Ruddlesden-Popper form of Ba₃Hf₂O₇, (001)-oriented film under 0% biaxial strain, space group I4/mmm, axes of the ideal Ruddlesden-Popper cell with a ≤ b
functional: LDA
remark: the same calculation in r2SCAN+rVV10 missed its lab check; r2SCAN+rVV10 missed a lab check of how strain shifts anatase's soft mode
a-axis soft-mode contribution normalized to the a-axis ionic dielectric constant: 0.51
fractional soft-mode contribution to ε_ion along b: 0.51